First-principles data

Hf2Ta2NbC5 (I4/mmm), (001) surface, 11.2 Å film / HISS (remark: doubtful: it includes the strain energy of another functional's geometry) / γ_surf: 1.90 J m-2
Rh5Ge3 (Pbam), (100) facet, 10.8 Å thin film / r2SCAN+D3(BJ)-ATM (remark: doubtful: it includes the strain energy of another functional's geometry) / γ_surf: 1.82 J m-2
VGa2Al8 (P-1), (001) facet, 20.8 Å thin film / DFT (r2SCAN) (remark: doubtful: it includes the strain energy of another functional's geometry) / γ_surf: 0.98 J m-2
Ti5In2Sb (I4/mmm), (100) surface, 6.2 Å film / PET-OMAD-S (machine-learned potential) / γ_surf: 1.41 J m-2
Hf2RhZn (P4/mmm), (110) surface, 11.6 Å film / DFT (PBEsol) / γ_surf: 1.88 J m-2
MnCoPtGa (F-43m), (110) facet, 6.3 Å thin film / hybrid DFT (HSE06) (remark: doubtful: it includes the strain energy of another functional's geometry) / γ_surf: 1.68 J m-2
Cu3Au-type MnNi3, (311) facet, 4.2 Å thin film / PET-OMat-S (machine-learned potential) / γ_surf: 2.41 J m-2
SrCu2AsSb (P4/nmm), (100) facet, 8.8 Å thin film / r2SCAN+SOC (remark: doubtful: it includes the strain energy of another functional's geometry) / γ_surf: 0.70 J m-2
CaMgSb (I4/mmm), (100) facet, 6.6 Å thin film / hybrid DFT (HSE06) (remark: doubtful: it includes the strain energy of another functional's geometry) / γ_surf: 0.86 J m-2
RbTlCdSe2 (C2/m), (010) facet, 8.8 Å thin film / HISS (remark: doubtful: it includes the strain energy of another functional's geometry) / γ_surf: 0.29 J m-2
Ag2SnTe3 (Fdd2), (010) surface, 20.3 Å film / DFT (PBEsol) / γ_surf: 0.30 J m-2
Ni2CuAl4 (R-3m), (11-20) facet, 10.1 Å thin film / DFT (PBEsol) / γ_surf: 1.61 J m-2
ZrTiB4 (P6/mmm), (11-20) facet, 4.6 Å thin film / DFT (r2SCAN) / γ_surf: 3.64 J m-2
Ti3Sb (Pm-3m), (111) facet, 4.7 Å thin film / DFT (PBEsol) / γ_surf: 1.48 J m-2
Ta3Nb2Au (P4/mmm), (101) facet, 12.6 Å thin film / hybrid DFT (HSE06) (remark: doubtful: it includes the strain energy of another functional's geometry) / γ_surf: 2.49 J m-2
K2NiF4-type Ca2SiO4 (I4/mmm), (100) surface, 3.6 Å film / rigid-ion Morse (force field) / γ_surf: 1.34 J m-2
Y2Cu2Ga (C2/c), (010) facet, 8.1 Å thin film / hybrid DFT (HSE06) (remark: doubtful: it includes the strain energy of another functional's geometry) / γ_surf: 1.31 J m-2
TiVCoAl (F-43m), (110) facet, 8.4 Å thin film / r2SCAN+rVV10 (remark: doubtful) / γ_surf: 2.62 J m-2
V2Ni3 (Cmcm), (100) surface, 19.0 Å film / MEAM (force field) / γ_surf: 2.37 J m-2
Sc2N (R-3m), (11-20) facet, 6.4 Å thin film / hybrid DFT (HSE06) (remark: doubtful: it includes the strain energy of another functional's geometry) / γ_surf: 1.72 J m-2
Zr8CN2 (C2/m), (010) facet, 7.7 Å thin film / DFT (PBEsol) / γ_surf: 1.98 J m-2
CaC4O4 (I41/amd), (110) surface, 4.9 Å film / DFT (r2SCAN) / γ_surf: 0.42 J m-2
Sr4Mg3Al (P4/mmm), (110) surface, 11.4 Å film / hybrid DFT (HSE06) (remark: doubtful: it includes the strain energy of another functional's geometry) / γ_surf: 0.52 J m-2
Ta2Ru5As (Pbam), (100) surface, 10.8 Å film / DFT (r2SCAN) / γ_surf: 2.71 J m-2
Ni6AuZn5 (P2/m), (001) facet, 6.2 Å thin film / BEEF-vdW (remark: doubtful: it includes the strain energy of another functional's geometry) / γ_surf: 1.48 J m-2
C14 Laves phase LuRe2, (10-10) facet, 9.2 Å thin film / DFT (PBEsol) / γ_surf: 2.54 J m-2
Ti3Mo2Pt (P4/mmm), (110) facet, 6.7 Å thin film / BEEF-vdW (remark: doubtful: it includes the strain energy of another functional's geometry) / γ_surf: 2.21 J m-2
SrGaTaO5 (C2/c), (110) facet, 10.4 Å thin film / hybrid DFT (HSE06) / γ_surf: 0.89 J m-2
LaPt2Zn2 (I4/mmm), (100) surface, 6.0 Å film / DFT (PBEsol) / γ_surf: 1.34 J m-2
Rh3Pt (I4/mmm), (100) facet, 5.7 Å thin film / r2SCAN+D3(BJ)-ATM / γ_surf: 2.72 J m-2
Sc2AlNbO7 (Cm), (010) surface, 8.9 Å film / hybrid DFT (HSE06) / γ_surf: 1.24 J m-2
VPd3 (P63/mmc), (0001) facet, 4.4 Å thin film / hybrid DFT (HSE06) (remark: doubtful: it includes the strain energy of another functional's geometry) / γ_surf: 1.29 J m-2